{"formula": "3C-silicon carbide", "case": "Al-B pair (Al_Si–B_Si), 3C polytype, charge 0, Cs symmetry, local vibrational mode: the only one, mostly of atoms other than the defect's B, in a phonon gap", "xc": "r2SCAN", "share of the mode's kinetic energy (on a C 1.67 Å from the defect's B, the higher in share of 2 such)": 0.36, "share of the mode's kinetic energy (on a C 1.67 Å from the defect's B, the lower in share of 2 such)": 0.26, "share of the mode's kinetic energy (on the defect's B)": 0.08}
{"formula": "diamond cubic silicon", "sg": "Fd-3m", "case": "interstitial O, charge 0, C2 symmetry, local vibrational mode: the highest of 2, an asymmetric Si-O-Si stretch", "xc": "r2SCAN", "share of the mode's kinetic energy (on the defect's O)": 0.81, "share of the mode's kinetic energy (on a Si 1.61 Å from the defect's O, the higher in share of 2 such)": 0.10, "share of the mode's kinetic energy (on a Si 1.61 Å from the defect's O, the lower in share of 2 such)": 0.10, "angle of the motion from a ⟨111⟩ direction (for the defect's O) [degrees]": 0}
{"formula": "hafnium oxide", "sg": "Pca21", "case": "H-O pair (H_i–O_i), charge +1, at a 3-fold site of O, C1 symmetry, local vibrational mode: the highest of 4, mainly a stretch of O-H", "xc": "r2SCAN", "remark": "the structure may be metastable in r2SCAN", "share of the mode's kinetic energy (on the defect's H)": 0.94, "share of the mode's kinetic energy (on an O 0.97 Å from the defect's H)": 0.06}
{"formula": "C-type yttrium oxide", "case": "Si-vacancy pair (Si_Y–V_Y), charge -2, C1 symmetry, local vibrational mode: the 4th highest of 4, mainly a stretch of O-Si", "xc": "r2SCAN", "share of the mode's kinetic energy (on an O 1.69 Å from the defect's Si, the highest in share of 3 such)": 0.50, "share of the mode's kinetic energy (on an O 1.69 Å from the defect's Si, the 2nd highest in share of 3 such)": 0.16, "share of the mode's kinetic energy (on the defect's Si)": 0.15, "share of the mode's kinetic energy (on an O 1.64 Å from the defect's Si)": 0.09, "share of the mode's kinetic energy (on an O 1.69 Å from the defect's Si, the 3rd highest in share of 3 such)": 0.06}
{"formula": "α-alumina", "case": "Ga-H pair (Ga_Al–H_i), charge +1, C1 symmetry, local vibrational mode: the 2nd highest of 3, a bend or wag of H across its bond to O", "xc": "r2SCAN", "share of the mode's kinetic energy (on the defect's H)": 0.94, "angle of the motion from the c axis (for the defect's H) [degrees]": 53}
{"formula": "alpha-quartz silica", "sg": "P3221", "case": "substitutional C on the Si site, charge 0, C2 symmetry, local vibrational mode: the 6th highest of 6, in a phonon gap", "xc": "r2SCAN", "remark": "may lie within the host's longitudinal optical band", "share of the mode's kinetic energy (on an O 1.40 Å from the defect's C, the higher in share of 2 such)": 0.17, "share of the mode's kinetic energy (on an O 1.40 Å from the defect's C, the lower in share of 2 such)": 0.17, "share of the mode's kinetic energy (on the defect's C)": 0.13, "share of the mode's kinetic energy (on a nearby Si, the highest in share of 4 such)": 0.11, "share of the mode's kinetic energy (on a nearby Si, the 2nd highest in share of 4 such)": 0.11, "share of the mode's kinetic energy (on an O 1.38 Å from the defect's C, the higher in share of 2 such)": 0.08}
{"formula": "β-Ga2O3", "sg": "C2/m", "case": "Be on Ga's site next to Cl on O's site, charge 0, at a 4-fold site of Ga and a 3-fold site of O, Cs symmetry, local vibrational mode: the 2nd highest of 2", "xc": "r2SCAN", "remark": "may lie within the host's longitudinal optical band", "share of the mode's kinetic energy (on the defect's Be)": 0.38, "share of the mode's kinetic energy (on a nearby O)": 0.09, "share of the mode's kinetic energy (on an O 1.63 Å from the defect's Be)": 0.08, "share of the mode's kinetic energy (on an O 1.59 Å from the defect's Be, the higher in share of 2 such)": 0.06, "share of the mode's kinetic energy (on an O 1.59 Å from the defect's Be, the lower in share of 2 such)": 0.05}
{"formula": "zinc-blende SiGe", "sg": "F-43m", "case": "interstitial C, an ordered alloy, charge +1, C2v symmetry, local vibrational mode: the 3rd highest of 4, mostly of atoms other than the defect's C", "xc": "r2SCAN", "share of the mode's kinetic energy (on a Si 1.84 Å from the defect's C, the higher in share of 2 such)": 0.37, "share of the mode's kinetic energy (on a Si 1.84 Å from the defect's C, the lower in share of 2 such)": 0.37, "share of the mode's kinetic energy (on a Ge 1.87 Å from the defect's C)": 0.04}